DFT results

When an O atom (bonded to 2 In and 2 Zn; 2.83 Å from the defect) at interstitial H (charge +1; as a hydroxyl; nearest metals In at 2.6 Å, In at 2.7 Å, In at 2.8 Å, Zn at 3.0 Å and In at 3.1 Å) in amorphous indium zinc oxide with an atomic In:Zn ratio of 1:1 is calculated with HSE06 on r²SCAN geometries (remark: such values missed their lab check; a learned potential made the glass), the C_Q(¹⁷O) is -2.21 MHz.
When a complex of Lu replacing Hf and Lu replacing Hf in baddeleyite-type HfO2 (net spin 1 μB at charge -1 and 0 μB at charge -2, in a metastable form at charge -2) is calculated with r2SCAN (remark: one charge is never the lowest (negative U); the pair isn't bound at some charges; such energies were too low in their lab check), the vertical emission energy for recombination of a conduction band electron with the defect in charge state -1 is 3.64 eV.
When an O atom (bonded to 2 In, 1 Ga and 1 Zn; to 1 In, 1 Ga and 1 Zn without the defect; 3.39 Å from the defect) at an O vacancy (charge 0; the missing O was bonded to 1 In, 1 Ga and 1 Zn; nearest metals Ga at 1.7 Å, Zn at 1.9 Å, In at 2.4 Å, Zn at 3.0 Å and Zn at 3.5 Å) in amorphous phase of In-Ga-Zn-O with 4:2:3 cation stoichiometry is calculated with HSE06 on r²SCAN geometries (remark: such values missed their lab check; a learned potential made the glass), the C_Q(¹⁷O) is -2.58 MHz.
We ran r²SCAN+rVV10 with HSE06 band edges on Li on Hf's site in 1T-HfS2 (space group P-3m1) (with the pure elements as reservoirs) (remark: not checked against measurements) and found that its formation energy for EF in the middle of the band gap is 4.70 eV and its favored charge state for the Fermi level at the gap center is -3 e.
We ran HSE06 on a complex of a missing O atom and Mg replacing Hf in hafnium zirconium oxide HfZrO4 (space group Pc, monoclinic) (an ordered alloy, in its lowest form at each charge) (remark: not checked against measurements) and found that its (0/-) defect level above the top of the valence band is 4.44 eV, its pressure coefficient of the (0/-1) charge transition level with respect to the valence band edge is 1 meV/GPa and its pressure coefficient of the depth of the (0/-1) charge transition level below the conduction band edge is 10 meV/GPa.
When a complex of C replacing Al and C replacing Al in alpha-Al2O3 (charge +3, spin 1/2, about C1 symmetry, nucleus: C with 3 O at 1.27 to 1.31 Å, part of the defect, 4.17 Å from the atom with the most spin) is calculated with HSE06, the carbon-13 contact hyperfine coupling is -0.04 MHz, the ¹³C anisotropic hyperfine parameter b (A∥ = a + 2b) is 0.23 MHz and the Voronoi atomic spin population ρ is 0.000 electrons.
We ran r2SCAN on an O atom (bonded to 2 Ga and 1 Zn; 3.62 Å from the defect) at interstitial H (charge +1; as a hydroxyl; nearest metals Ga at 2.4 Å, Ga at 2.4 Å, Ga at 2.8 Å, Zn at 3.0 Å and Ga at 3.1 Å) in amorphous phase of In-Ga-Zn-O with 1:4:1 cation stoichiometry (remark: not checked against measurements; a learned potential made the glass; without the cell's charged background, about 0.2 eV higher per unit of positive charge; with the core hole its sign may differ) and found that its initial-state O 1s core-level shift (CLS) from the mean O binding energy in the defect-free film is -0.57 eV and its initial-state O 1s core-level binding energy shift relative to the same atom in the defect-free structure is 0.09 eV.
When H in place of one Ti atom 0.8 Å below the Si/Ti-terminated TiSi(210) surface (axes b < c < a, H sits at the side of the vacancy, whose formation is included) is calculated with r²SCAN+rVV10 on rescaled rev-vdW-DF2 geometries (remark: the same calculation in rev-vdW-DF2 missed its lab check on pure metals), the substitution energy of H for Ti, H from gaseous ½ H2, Ti returned to solid Ti is 2.84 eV and the energy change on moving the impurity to this site from an equivalent site 5.1 Å below the surface is -0.61 eV.
When a single Co adatom on 1L-MoSe2 is calculated with rev-vdW-DF2 (remark: the same calculation in r2SCAN+rVV10 missed its lab check on metal adatoms), the adatom binding energy relative to the free atom (negative = bound) is -2.326 eV.
When a Ga atom (bonded to 3 C, and to O of the surface) of intact adsorbed GaEt3 on bare m-ZrO2(-111) surface (coverage 0.75 per nm²) is calculated with r²SCAN ΔSCF on r²SCAN+rVV10 geometries (remark: its lab check passed, but had no case like this; its calibration, in a metal, may not carry over), the Ga 2p3/2 binding energy (referenced to the vacuum level of the adsorbate-free surface, calibrated to one measured line) is 1120.91 eV.
We ran RPBE//rev-vdW-DF2 on the reaction RhH(CO)4* + O* → RhH(CO)3* + CO2* on Rh(111) precovered with 10.2 O per nm² (1.57 nm² cell) (remark: it may split as it lands; the barrier may be too high, as the path starts above the reactants' lowest state) and found that its reaction barrier referenced to the separately adsorbed reactants is 1.40 eV.
We ran HSE06 ΔSCF on r²SCAN geometries on a complex of a H interstitial and Mo replacing W in 2H-WSe2 (2H polytype, at the measured lattice, charge +1, atom: Se with 2 W at 2.52 Å and 1 Mo at 2.53 Å, 2.5 Å from the defect) (remark: such values missed their lab check, which had only other elements) and found that its Se 3d core-electron binding energy shift (ΔCEBE) relative to the pristine lattice is 0.37 eV.
We ran rev-vdW-DF2//r²SCAN+rVV10 on the etch step (*N)2(*NH)SiBr + H2O(g) → (*N)2(*NH)Si(OH) + HBr(g) (H2O replacing Br) on β-Si3N4(0001) (NH2: 6.0 nm⁻², NH: 6.0 nm⁻²) (1.50 nm² cell) (remark: not checked against measurements) and found that its adsorption energy E_ads before reaction (negative = exothermic) is -0.46 eV, its E(separated products) − E(separated reactants) is 0.08 eV, its reaction energy from separated reactants to separated products at the most favorable site found is -0.29 eV and its reaction energy from separated reactants to adsorbed products is -0.37 eV.
We ran ωB97M-V/SMD//B3LYP-D4 with no outer waters on the aqueous conversion of [Ba(C3H2O4)(H2O)8] (tricapped trigonal prismatic, singlet, ligand bound by 1 carboxyl O) to [Ba(C3H2O4)(H2O)7] (dodecahedral, singlet, ligand bound by 1 carboxyl O) (balanced by liquid water; ligand, in any protonation state: malonate) (remark: not checked against measurements) and found that its ΔG° at 25 °C is -16.9 kJ mol⁻¹.
We ran B3LYP-D4/C-PCM with no outer waters on aqueous [Co(CH2N5)(CH3N5)(OH)(H2O)3]⁺ (octahedral, singlet, ligand bound by 2 ring N, protonated at ring N; ligand, in any protonation state: 5-aminotetrazolate) and found that its O–H bond length for the most positively charged H is 0.973 Å, its zero-point energy is 558.1 kJ mol⁻¹ and its coordination number of Co is 6.
We ran HSE06 on r²SCAN geometries on an O atom (neighbours Zn at 1.89 Å (which has 4 O), Zn at 1.94 Å (4 O), Zn at 1.96 Å (3 O), Zn at 2.04 Å (5 O); 2.79 Å from the defect) at interstitial H (charge -1; as H on metal; nearest metals Zn at 1.7 Å, Zn at 1.7 Å, Zn at 2.9 Å, Zn at 3.1 Å and Zn at 3.2 Å) in amorphous In-Zn oxide (In:Zn = 1:5) (remark: such values missed their lab check; a learned potential made the glass; usually not the lowest form at this charge) and found that its C_Q(¹⁷O) is 2.51 MHz and its asymmetry ηQ of the quadrupole coupling tensor is 0.72.